DFT results

LaIrGe (P63/mmc), (11-20) face, t_film = 6.4 Å by DFT (r2SCAN) => mean nearest-neighbor separation 2.658 angstrom, slab thickness between the outermost nuclei 4.311 angstrom, min. internuclear distance 2.338 angstrom
InGa7P5As3 (Cm) by PET-OMAD-S (machine-learned potential) => Voigt–Reuss–Hill shear modulus 39.05 GPa, E_Hill 98.90 GPa, Poisson's ratio from the Hill-averaged bulk and shear moduli 0.267, empirical Vickers hardness estimate 5.896 GPa
K5LiSb2 (R-3m) by HSE03 => computed E_g 0.9 eV
Ga2GeSe (I-42d), (1 1 0) face, t_film = 4.0 Å by DFT (r2SCAN) => conduction band minimum below the vacuum level 3.7 eV
ScZrS (P4/nmm), In_Sc center, 1-in-8 replacement by DFT-PBEsol => substitution energy E_sub 2.3 eV
Nb6MoRu (I4/mmm), (100) surface, 11.3 Å film by DFT (r2SCAN) => mean nearest-neighbor separation 2.727 angstrom, slab thickness between the outermost nuclei 9.170 angstrom, min. internuclear distance 2.601 angstrom
In2AlAsSb2 (I-4m2) by hybrid DFT (HSE06) => computed E_g 0.7 eV
La3YIn4 (P4/mmm), Cd_In center (8-fold site), 1-in-16 replacement by r2SCAN+SOC (remark: doubtful: it includes the strain energy of another functional's geometry) => substitution energy E_sub 0.5 eV
Sc2InAl2N5 (Imm2), (0 1 0) face, t_film = 8.8 Å by AM05 => conduction band minimum below the vacuum level 2.5 eV
Sr2CuO2ClI (I4mm), (100) surface, 7.9 Å film by DFT (r2SCAN) => mean nearest-neighbor separation 2.345 angstrom, slab thickness between the outermost nuclei 7.850 angstrom, min. internuclear distance 1.871 angstrom
KNa2YCl6 (R3) by DFT-PBEsol (remark: doubtful) => electron effective mass m* 4.88 m₀
BaMg6Ga4 (P-6m2), neutral Mg_Ga center (9-fold site), 33-site supercell, all Δμ = 0 relative to the elemental phases by DFT-PBEsol => formation enthalpy 1.4 eV
K2MgCl2I2 (I4/mmm), neutral V_K center, 35-atom host supercell by DFT-PBEsol (remark: doubtful: the moment doesn't fit the electron count, so bands are partly filled on this k-mesh) => total magnetization of the cell 0.857 Bohr magnetons, largest local magnetic moment (spin contribution) 0.086 Bohr magnetons
Al2Se3 (P3m1), neutral Al interstitial, 45-atom cell, Se-rich by MACE-MPA-0 (machine-learned potential) (remark: doubtful: it includes the strain energy of another functional's geometry) => formation enthalpy 2.9 eV
Ba2CN2BrCl (P1) by DFT (r2SCAN) => electron effective mass m* 0.47 m₀
PdCuZnAl (P4mm), (1 1 0) face, t_film = 10.7 Å by DFT-PBEsol => E_vac − E_F 4.8 eV